Calculations on Pd<sub>2</sub>Al<sub>2</sub>O<sub>7</sub> in C2/m, #12 with r2SCAN yield a shear modulus μ of 49 GPa and an elastic modulus of 124 GPa.
With r2SCAN+rVV10, we obtain for GaAl<sub>3</sub>As<sub>4</sub> in P3m1, #156 a bulk modulus B of 77 GPa.
With r2SCAN, we obtain for NaGeB6 in Imma a shear modulus μ of 144 GPa and an elastic modulus of 326 GPa.
With r2SCAN+rVV10, we obtain for alpha-LiAlO<sub>2</sub> a theoretical density of 3.45 g cm⁻³, an E<sub>hull</sub> (compound itself excluded from the hull) of -89 meV/atom and a cohesive energy (E<sub>coh</sub>) of 5.78 eV atom⁻¹. Experiment gives it a density of 3.41 g/cm³ (α).